low quartz (silica), Ga(Si)-Sn(Si) associate, charge 0, spin 1/2, about C1 symmetry, nucleus: Sn with 4 O at 1.89 to 2.00 Å, part of the defect, 2.0 Å from the atom with the most spin by PBEsol on HSE06 geometries (remark: the isotropic part lacks core polarization) -> isotropic ¹¹⁹Sn hyperfine coupling a 324 MHz, axial ¹¹⁹Sn hyperfine coupling b (A∥ = a + 2b) 7.86 MHz
tetragonal rutile tin dioxide, F(O)-Zn(Sn) associate, charge 0, spin 1/2, about Cs symmetry, nucleus: Sn with 6 O at 1.99 to 2.16 Å, 2.16 Å from the atom with the most spin by r2SCAN on HSE06 geometries (remark: the isotropic part lacks core polarization) -> isotropic ¹¹⁹Sn hyperfine coupling a 131 MHz, axial ¹¹⁹Sn hyperfine coupling b (A∥ = a + 2b) 6.19 MHz